{"compound": "HfSSe", "space_group": "R3m", "system": "P dopant on a Se site (site 2 of 2), 1 in 8", "method": "RPBE", "remark": "doubtful: it includes the strain energy of another functional's geometry", "ΔE_sub [eV]": 2.19}